Calculations on the strontium tin antimonide SrSn2Sb2 (No. 164) (on the lattice of SrZn2Sb2) with DFT-PBEsol yield a DOS within ~0.2 eV of E_F of 0.388 states/eV per atom, a free-carrier plasma energy averaged over all directions of 4.209 eV, a ħω_p,ab of 3.689 eV, a Drude plasma frequency for light polarized along c of 5.092 eV, a directionally averaged resistivity–mean free path product of 20.48 10⁻¹⁶ Ω m² and an ab-plane ρ × λ of 25.52 10⁻¹⁶ Ω m².

Calculations on the Ta-Ru-Co compound TaRuCo2 (No. 123) with DFT (r2SCAN) yield a DOS within ~0.2 eV of E_F of 0.898 states/eV per atom and a mean Fermi speed of 3.437 10⁵ m/s.

With SCAN, we obtain for the zirconium vanadium carbide ZrVC2 (No. 160) (on the lattice of ZrSiC2) a DOS within ~0.2 eV of E_F of 0.524 states/eV per atom and a mean Fermi speed of 3.058 10⁵ m/s.

Calculations on the V-Nb compound VNb (No. 221) with DFT-PBEsol yield a DOS within ~0.2 eV of E_F of 1.784 states/eV per atom and a mean Fermi speed of 4.198 10⁵ m/s.

Calculations on rock-salt scandium nitride (+1.5% biaxial strain in the (001) plane) with WC yield a DOS within ~0.2 eV of E_F of 0.027 states/eV per atom, an energy relative to the unstrained structure of 7.329 meV/atom and a ⟨σ_∥⟩ (tension positive) of 6.739 GPa.

Calculations on the Sr-Rh compound SrRh2 (No. 227) with DFT-PBEsol yield a DOS within ~0.2 eV of E_F of 1.130 states/eV per atom, a free-carrier plasma energy averaged over all directions of 4.199 eV and a directionally averaged resistivity–mean free path product of 9.539 10⁻¹⁶ Ω m².

With DFT-PBEsol, we obtain for 1T-lithium titanium disulfide a DOS within ~0.2 eV of E_F of 0.483 states/eV per atom, a mean Fermi speed of 3.940 10⁵ m/s, a free-carrier plasma energy averaged over all directions of 3.900 eV, a ħω_p,ab of 4.570 eV, a Drude plasma frequency for light polarized along c of 1.964 eV and a directionally averaged resistivity–mean free path product of 14.18 10⁻¹⁶ Ω m².

With DFT (r2SCAN), we obtain for ordered Sn0.5Ge0.5 (No. 216) (+1.6% biaxial strain in the (001) plane) a DOS within ~0.2 eV of E_F of 0.019 states/eV per atom, an energy relative to the unstrained structure of 3.855 meV/atom and a ⟨σ_∥⟩ (tension positive) of 1.410 GPa.

Calculations on rock-salt lanthanum monosulfide with DFT-PBE yield a DOS within ~0.2 eV of E_F of 0.574 states/eV per atom, a mean Fermi speed of 7.034 10⁵ m/s, a free-carrier plasma energy averaged over all directions of 5.725 eV and a directionally averaged resistivity–mean free path product of 11.39 10⁻¹⁶ Ω m².

Calculations on the Au-Pd-Sn compound Au2PdSn (No. 187) with DFT (r2SCAN) yield a DOS within ~0.2 eV of E_F of 0.447 states/eV per atom and a mean Fermi speed of 7.545 10⁵ m/s.

With LAK, we obtain for Ru3Al (Immm) a DOS within ~0.2 eV of E_F of 0.889 states/eV per atom and a mean Fermi speed of 3.270 10⁵ m/s.

Calculations on the Ti-Mo-Cu compound TiMoCu2 (No. 47) with DFT-PBEsol yield a DOS within ~0.2 eV of E_F of 0.978 states/eV per atom, a mean Fermi speed of 3.667 10⁵ m/s, a G_VRH of 60.81 GPa, a Young's modulus (Voigt–Reuss–Hill average) of 164.1 GPa, a free-carrier plasma energy averaged over all directions of 6.201 eV and a directionally averaged resistivity–mean free path product of 6.103 10⁻¹⁶ Ω m².

Calculations on the Ti-Nb-Mo-Al compound TiNbMoAl5 (No. 123) with DFT-PBEsol yield a DOS within ~0.2 eV of E_F of 0.598 states/eV per atom.

Calculations on YAg2Sn (Fm-3m) with DFT (LDA) yield a DOS within ~0.2 eV of E_F of 0.322 states/eV per atom, a mean Fermi speed of 8.382 10⁵ m/s, a G_VRH of 20.54 GPa, a Young's modulus (Voigt–Reuss–Hill average) of 57.55 GPa, an elastic tensor component C11 of 104.5 GPa and an elastic tensor component C12 of 92.73 GPa.

Calculations on Ag (silver) with DFT (LDA) yield a DOS within ~0.2 eV of E_F of 0.256 states/eV per atom, a mean Fermi speed of 14.37 10⁵ m/s, a free-carrier plasma energy averaged over all directions of 9.369 eV and a directionally averaged resistivity–mean free path product of 8.155 10⁻¹⁶ Ω m². When Ag (Fm-3m) is measured, the plasma energy is 9.1 eV (Drude model parameter).

Calculations on TiWAl2 (P4/mmm) (on the lattice of TiCuAl2) with DFT-PBE yield a DOS within ~0.2 eV of E_F of 0.932 states/eV per atom.